Computed values

According to r2SCAN on r2SCAN+rVV10 geometries, a surface Ru atom (bonded to 6 Al and 4 Ru, and to O of the adsorbate; level with the adsorbate-free surface's top heavy atom) beside intact adsorbed acetic acid on bare RuAl(110) (coverage 1.00 per nm²) has a Bader charge of Ru (ground state) of -1.54 e and a Bader charge of Ru (with the core hole, counting its charge) of -1.41 e. At the r2SCAN+rVV10 level, Ru adatom on free-standing graphene with a divacancy (adatom at its binding site) shows a Bader charge of Ru of 0.76 e, a Hirshfeld moment of Ru of 0.00 μB, a net spin moment of 0 μB and a shortest Ru-C distance of 2.01 Å. According to r2SCAN on r2SCAN+rVV10 geometries, a surface Ru atom (bonded to 9 Ru, and to N and C of the adsorbate; 0.1 Å below the adsorbate-free surface's top heavy atom; one of 2 alike) beside intact adsorbed 1,3-dimethylimidazol-2-ylidene on bare (0001)-oriented ruthenium surface (surface coverage 0.99 nm⁻²) has a Bader charge of Ru (ground state) of 0.18 e and a Bader charge of Ru (with the core hole, counting its charge) of -0.13 e. According to r²SCAN, Ru_W substitutional defect in amorphous Ni₅₅W₄₅ (arithmetic mean over sites) (remark: a learned potential made the glass) has a Bader charge of Ru of -0.52 e, a Bader volume of Ru of 15.9 Å³, a magnetic moment of Ru of 0.0 μB and a distance from Ru to its nearest atom of 2.52 Å.